Calculated properties

According to HSE06+D3, BBr3 (P6_3/m, no. 176) (remark: without LO-TO splitting) has a highest phonon wavenumber at q = 0 (without LO–TO splitting) of 815 cm^-1. According to PET-OMat-S (machine-learned potential), BeHgTe4Zn2 (P-42m, no. 111) (remark: without LO-TO splitting) has a highest phonon wavenumber at q = 0 (without LO–TO splitting) of 400 cm^-1.